{"compound": "aluminum antimonide (AlSb)", "system": "neutral Al antisite on the Sb site (Al_Sb), 32-atom cell, Al-rich", "method": "r2SCAN+D4", "remark": "doubtful: it includes the strain energy of another functional's geometry", "formation enthalpy [eV]": 2.30}
{"compound": "Zr5CN4", "space_group": "C2/m", "system": "neutral Zr-site vacancy (V_Zr) (next to 6 N), 30-atom cell, from the pure elements", "method": "SevenNet-0 (machine-learned potential)", "formation enthalpy [eV]": 3.19}
{"compound": "ScGaN2", "space_group": "R-3m", "system": "neutral Ga vacancy, 28-atom cell, from the pure elements", "method": "PET-OMat-S (machine-learned potential)", "formation enthalpy [eV]": 4.96}
{"compound": "hafnium zirconium titanium oxide (HfZrTi2O8)", "space_group": "Pm", "system": "neutral Hf antisite on the Ti site (Hf_Ti) (site 2 of 2), 24-atom cell, from the pure elements", "method": "DFT-PBEsol", "remark": "doubtful", "formation enthalpy [eV]": -1.35}